Simulation summary

When ordered CdS0.25Te0.5Se0.25 (#25) is calculated with PBEsol+D3 (remark: doubtful: it includes the strain energy of another functional's geometry), the mixing energy relative to Cd4SSe3 and Cd4STe3 in the Pmm2 structure is 11.65 meV/atom.